Crystal; Case; Method; H-C distance (forming bond) [Å]; H-C Mayer bond order (forming bond)
the transition state of the gas-phase protolysis Ti(CH3)Cl3 + N2H4 → Ti(NH2NH)Cl3 + CH4; singlet path; ωB97X-D3(BJ); 1.44; 0.39